Task: estimate the DFT-LDA result for Cd substituting for In in YSc2InN4 (Cmmm) (1 in 6) (remark: doubtful: it includes the strain energy of another functional's geometry).
Answer: ΔE_sub 1.86 eV

Task: estimate the PET-OMAD-S (machine-learned potential) result for Bi substituting for Sn in Ti2Sn (P63/mmc) (1 in 12).
Answer: ΔE_sub 0.74 eV

Task: estimate the PET-OMat-S (machine-learned potential) result for Mo on the Co site in hexagonal Co3 Si1 (P6₃/mmc) (1 out of 18).
Answer: ΔE_sub 0.46 eV

Q: What does PET-MAD-S 1.6+D3(BJ) (machine-learned potential) give for P on the Sb site (next to 3 Se and 3 Te) in rhombohedral Sb2 Se2 Te1 (R3m) (1 out of 14)?
A: The ΔE_sub is 0.83 eV.

Task: estimate the hybrid DFT (HSE06) result for S on the Se site in tetragonal lead diselenide (I4/mcm) (1 out of 16).
Answer: ΔE_sub 0.12 eV

Task: estimate the r²SCAN+rVV10 result for Rh substituting for Co in CuCoGaO4 (Imma) (1 in 4) (remark: not the ground state; doubtful).
Answer: ΔE_sub 2.94 eV

Task: estimate the rev-vdW-DF2 result for Pb on the Ga site (3-fold site) in hexagonal Ba5 Ga5 Sn1 (P6̄m2) (1 out of 20) (remark: doubtful: it includes the strain energy of another functional's geometry).
Answer: ΔE_sub 0.21 eV

Q: What does hybrid DFT (HSE06) give for As on the Bi site in tetragonal Bi1 Mn1 Na1 (P4/nmm) (1 out of 8) (remark: doubtful: it includes the strain energy of another functional's geometry)?
A: The ΔE_sub is -0.58 eV.

Task: estimate the SG4 result for Te on the I site (3-fold site) in monoclinic Br2 I4 Nb1 Rb2 (C2/m) (1 out of 16) (remark: doubtful: it includes the strain energy of another functional's geometry).
Answer: ΔE_sub 0.84 eV

Q: What does hybrid DFT (HSE06) give for Au on the Ag site in orthorhombic Ag1 Cu2 P1 S4 (Pmn2₁) (1 out of 4) (remark: doubtful: it includes the strain energy of another functional's geometry)?
A: The ΔE_sub is 0.75 eV.

Q: What does DFT (r2SCAN) give for Gd on the Sc site in wolframite-type scandium orthotantalate (1 out of 4) (remark: doubtful: it includes the strain energy of another functional's geometry)?
A: The ΔE_sub is 0.29 eV.

Task: estimate the hybrid DFT (HSE06) result for Be on the B site (site 2 of 4) in orthorhombic As1 B3 P2 (Pmm2) (1 out of 12) (remark: doubtful: it includes the strain energy of another functional's geometry).
Answer: ΔE_sub 1.40 eV

Task: estimate the DFT (r2SCAN) result for Sb substituting for Sn in ZrSnS2Se2 (Cc) (1 in 4).
Answer: ΔE_sub 0.59 eV

Q: What does TM give for Cu on the Pd site (site 3 of 4) in tetragonal In2 Ni1 Pd9 (P4/mmm) (1 out of 18) (remark: doubtful: it includes the strain energy of another functional's geometry)?
A: The ΔE_sub is 0.25 eV.

Q: What does rVV10 give for S on the Cl site in triclinic As2 Cl2 Hg3 (P1̄) (1 out of 10) (remark: doubtful)?
A: The ΔE_sub is 1.19 eV.

Q: What does DFT (r2SCAN) give for Hf on the Ba site in tetragonal barium dioxide (1 out of 16) (remark: doubtful: the cells may differ in a second way, such as a distortion that only some of them made, so their differences needn't come from the stated change)?
A: The ΔE_sub is -1.33 eV.

Task: estimate the DFT (PBEsol) result for W substituting for Mo in MoInF6 (R-3) (1 in 4).
Answer: ΔE_sub 1.31 eV

Q: What does DFT-LDA give for P on the Se site (3-fold site) in orthorhombic antimony(III) selenide (1 out of 24) (remark: doubtful: it includes the strain energy of another functional's geometry)?
A: The ΔE_sub is 1.32 eV.

Q: What does SevenNet-0 (machine-learned potential) give for Ge on a lattice site (site 1 of 2) in cubic aluminium (P4₁32) (1 out of 40)?
A: The ΔE_sub is 0.26 eV.

Task: estimate the MS1 result for Ta on the Nb site (12-fold site) in tetragonal Nb5 Se4 (I4/m) (1 out of 15) (remark: doubtful: it includes the strain energy of another functional's geometry).
Answer: ΔE_sub 0.29 eV

Task: estimate the DFT (r2SCAN) result for P on the Ge site in tetragonal Ge1 S2 Si1 Y4 (I4̄m2) (1 out of 4).
Answer: ΔE_sub -1.94 eV

Q: What does PET-OMat-S+D3(BJ) (machine-learned potential) give for Hf substituting for Ga in Ga2S2Te (I41md) (1 in 16)?
A: The ΔE_sub is -0.64 eV.

Q: What does DFT (r2SCAN) give for Li on the Cu site in tetragonal B2 Cu1 Rh5 Sc2 (P4/mbm) (1 out of 4)?
A: The ΔE_sub is -0.26 eV.

Q: What does DFT (r2SCAN) give for Pt on the Ir site (site 2 of 2) in orthorhombic Ir2 Mo1 (Pnma) (1 out of 16)?
A: The ΔE_sub is 0.19 eV.